Simulation summary

Calculations on SrAuBi [P-6m2] with r2SCAN yield a lattice parameter along the a axis of 4.808 Å, a cell length c of 4.596 Å, a density ρ of 8.907 g/cc, a mean nearest-neighbour (NN) spacing of 3.052 Å and a shortest interatomic contact of 2.776 Å. Calculations on Mn2RaO3 [C2/m] with HSE06 yield a lattice parameter along the a axis of 5.699 Å, a b-axis lattice constant of 10.93 Å and a cell length c of 3.663 Å. With r2SCAN, we obtain for Ti4TaAl5 [P4/mmm] a lattice parameter along the a axis of 2.813 Å and a cell length c of 20.40 Å. With PBEsol, we obtain for Fe6Co4PdNi [P4mm] a lattice parameter along the a axis of 2.724 Å and a cell length c of 18.39 Å.